Computed values

DFT-HSE06 predicts that ZrWVN2 [Cc] has a calculated band gap of 0.0 eV.
DFT-r2SCAN gives Ga4PAs2Sb [R3m] (remark: without LO-TO splitting) a highest zone-center phonon of 360 cm-1.